Simulation summary

formula & space group & method & remark & bulk modulus [GPa] \\
\hline
Rb2CdSnTe4 & I-42m & DFT-PBEsol & - & 18 \\
In5Al2P5As2 & Imm2 & SevenNet-0+D3(BJ) (machine-learned potential) & - & 67 \\
CaCrGe2Ir & No. 119 & SevenNet-l3i5 (machine-learned potential) & - & 89 \\
C5H8BrIN2OTe & No. 2 & HSE06+D3(BJ) & - & 14 \\
Li2NbS4V & No. 187 & PET-OMat-S (machine-learned potential) & - & 85 \\
Ge2Pd3Si2Zr & No. 6 & MACE-MPA-0 (machine-learned potential) & doubtful: it relaxed to a cell whose proportions differ from the given one's by over 8% & 107 \\
Co3Ni3Pd & No. 160 & SevenNet-0 (machine-learned potential) & - & 216 \\
Ni3P2 & No. 115 & DFT-PBEsol & - & 190 \\